Calculated properties

According to LDA, CeO₆Pb₂Ta (R3) has a max. atomic spin moment ms of 0.746 Bohr magnetons. At the PBE level, Ca₂O₄Sn (Pbam) (ε_[001] = -0.5%, uniaxial) shows an energy relative to the unstrained structure of 0.218 meV/atom and an axial stress under uniaxial loading (tensile positive) of -0.984 GPa.